Calculated properties

Task: estimate the PET-OMat-S+D3(BJ) (machine-learned potential) result for Li2In2S3Se in C2.
Answer: enthalpy of formation -1.00 eV per atom